DFT results

orthorhombic FeGa2MnO12Rh4 (Pmm2) | r2SCAN+U | energy gain of the lowest magnetic state found (collinear or noncollinear) over the trial's own order: 15.6 meV per magnetic atom | energy lowering due to spin noncollinearity with the structure frozen: 8.7 meV per magnetic atom | ∠(S_i, S_j) for the closest spins that are neither parallel nor antiparallel: 120 deg | stabilisation energy of non-collinear magnetic order with respect to the lowest-energy collinear order: 15.6 meV per magnetic atom | energy gain of noncoplanar order over the lowest coplanar or collinear state: 0.0 meV per magnetic atom | magnetisation μ₀M with spins free to rotate: 0.00 T
Ti2Co2NiCuIn2 (P-4m2) | PBEsol | modulus of elasticity: 154 GPa
hexagonal C4MnW3 (P-6m2) | PBEsol | ρ: 13.99 g/cm^3 | E_compound − E_competing phases: 110 meV/atom | DOS at the Fermi level: 0.38 per eV per atom
ZrCo4In (F-43m) | r2SCAN | cell volume per atom: 14.0 Å³/atom